a-HfO₂ (6.7 OH/nm²), reaction Hf(NMe2)4 → HfC8H24N4(H)* (in which the surface's O-H bond parts, with what it took from the surface in brackets; Hf(NMe2)4 = tetrakis(dimethylamido)hafnium) at a full inhibitor layer of pinacolborane (bound by HBpin + H* → BC6H12O2* + H2; 3.3 per nm²), less one molecule per cell,, slab cell with a surface area of 1.19 nm² | r²SCAN+rVV10 (remark: one patch of a glass that a learned potential made) | interatomic distance between the reacting nitrogen and hydrogen atoms at the transition state 1.35 Å | interatomic distance between the reacting oxygen and hydrogen atoms at the transition state 1.20 Å
clean W(110), reaction [C4H9S]* + AlCl3 → Cl* + [C4H9S]AlCl2* at a full inhibitor layer of butanethiol (bound by BuSH → C4H9S* + ½ H2; 6.1 per nm²), less one molecule per cell,, slab cell with a surface area of 1.48 nm² | r²SCAN+rVV10 (remark: not checked against measurements; other bonds change too; the reference layer relaxed to a lower form) | E(adsorbed products) − E(separated reactants) -1.57 eV | net reaction energy with reactants and products at infinite separation 1.45 eV
dried non-crystalline SiO₂ featuring exposed, strained Si sites and free OH groups at an areal density of 1.4 nm⁻², reaction Ru(EtCp)2 → RuC14H17* + H* (Ru(EtCp)2 = bis(ethylcyclopentadienyl)ruthenium) at a full inhibitor layer of aniline (bound by aniline → C6H6N* + H*; 1.4 per nm²), A = 1.45 nm², P = 10 Pa | transition-state theory on rev-vdW-DF2//r²SCAN+rVV10 (remark: not checked against measurements; one patch of a glass that a learned potential made; the product can fall back, so it assumes a further step that takes 1 s; the slab has a lower form; with estimated vibrations) | lg(r_net / s⁻¹) per site, competing pathways excluded, T = 150 °C -22.6 | lg(r_net / s⁻¹) per site, competing pathways excluded, T = 250 °C -21.4 | lg(r_net / s⁻¹) per site, competing pathways excluded, T = 350 °C -20.6
H-terminated Ru(0001) with one H atom in every fcc hollow, methoxo(methyl)bis(methylcyclopentadienyl)hafnium adsorbed, slab cell with a surface area of 1.01 nm² | r²SCAN+rVV10 (remark: not checked against measurements; crowded by its periodic images) | non-dissociative adsorption energy (negative if bound) -0.91 eV
clean TiN(100), reaction Mo(cht)(CO)3 → Mo(cht)(CO)2* + CO* (and then CO leaves to the gas; Mo(cht)(CO)3 = tricarbonyl(cycloheptatriene)molybdenum) at a full inhibitor layer of ethanol (bound by EtOH → C2H5O* + ½ H2; 6.7 per nm²), slab cell with a surface area of 1.78 nm² | optB88-vdW//r²SCAN+rVV10 (remark: not checked against measurements; a higher saddle may lie on the way; from a constrained structure, not a true saddle; its electronic state is in doubt) | transition-state energy relative to the adsorbed state 2.38 eV
bare Cu(111), reaction [C3H4F3S]* + HfCl4 → Cl* + [C3H4F3S]HfCl3 at a full inhibitor layer of CF3C2H4SH (bound by CF3C2H4SH → C3H4SF3* + ½ H2; 6.1 per nm²), less one molecule per cell,, 1.48 nm² cell, gas at 10 Pa | transition-state theory on optB88-vdW//r²SCAN+rVV10 (remark: not checked against measurements; from a constrained structure, not a true saddle; the reference layer relaxed to a lower form; the separated products may be too high; with estimated vibrations) | lg(r_net / s⁻¹) per site, competing pathways excluded, T = 150 °C -20.5 | lg(r_net / s⁻¹) per site, competing pathways excluded, T = 250 °C -16.6 | lg(r_net / s⁻¹) per site, competing pathways excluded, T = 350 °C -13.9
bare C54-TiSi₂(001) slab, reaction Hf(NMe2)4 → C8H23HfN4* + H* (by C-H scission; Hf(NMe2)4 = tetrakis(dimethylamido)hafnium) at a full inhibitor layer of bis(dimethylamino)dimethylsilane (bound by SiMe2(NMe2)2 → SiC4H12N* + C2H6N*; 1.3 per nm²), A = 1.57 nm², P = 10 Pa | transition-state theory on r²SCAN+rVV10 (remark: not checked against measurements; a product has no bond to the surface, and might desorb; assumes that the H is carried off; the slab has a lower form; with estimated vibrations) | lg(r_net / s⁻¹) per site, competing pathways excluded, T = 150 °C -17.3 | lg(r_net / s⁻¹) per site, competing pathways excluded, T = 250 °C -15.4 | lg(r_net / s⁻¹) per site, competing pathways excluded, T = 350 °C -14.1